Calculated properties

threefold-coordinated F next to Ti in HfO₂ at Δμ(O) = −4.5 eV
functional: VASP (PBEsol, Makov-Payne)
remark: Fermi level 2 eV below the conduction edge
formation energy of the defect: -1.84 eV